Calculated properties

According to r²SCAN, NiCu2Ge in #139 (remark: metallic, and in good metals electrons carry most of the heat) has a K/G of 3.39, a longitudinal speed of sound of 5.06 km/s, a transverse elastic wave velocity v_t of 2.33 km/s, a v_m of 2.62 km/s, a Debye characteristic temperature of 343 K and a minimum lattice thermal conductivity of 1.0 W/mK.
At the r²SCAN level, LaMgNiGe2 in P4/nmm shows a La-5d N(E_F) per eV per La atom of 0.34, a La-4f N(E_F) per eV per La atom of 0.067, a Ni-3d N(E_F) per eV per Ni atom of 0.56, a Ge-4s N(E_F) per eV per Ge atom of 0.035 and a Ge-4p N(E_F) per eV per Ge atom of 0.27.
According to r²SCAN, Fe2Ge3 in #116 has a volume per atom of 14 Å³/atom.
At the r²SCAN level, Na4B2O5 in #15 shows a C46 of -0.4 GPa.
At the r²SCAN level, Na2Hg(HF2)F4 in Pnnm shows a m_e* along c of 11 m_e, an electron effective mass along b of 29 m_e and an electron effective mass along a of 48 m_e.
At the r2SCAN shifted to the HSE06 gap level, BaCuPO4F in #19 shows a n_a(589 nm) of 1.67, a RI at 589 nm (along b) of 1.72 and a n_c(589 nm) of 1.74.
At the r²SCAN level, perovskite potassium copper trifluoride in #140 shows a hydrostatic pressure coefficient of the energy gap of -64.0 meV/GPa, a calculated band gap volume deformation potential of 3.85 eV, a calculated direct-gap volume deformation potential a_V of 3.80 eV, a d ln M/d ln V of 0.09 and a K of 60.1 GPa.
At the r²SCAN level, Al2InCa8 in #71 shows a plasma energy ħω_p of 2.01 eV, a root mean square (RMS) electron velocity on the Fermi surface of 3.57 ×10⁵ m/s, a figure of merit ρ_0λ of 46.2 ×10⁻¹⁶ Ω m², a lowest Drude plasma frequency of 1.65 eV, a maximum Drude plasma frequency of 2.23 eV and a ρ × λ (best axis) of 37.7 ×10⁻¹⁶ Ω m².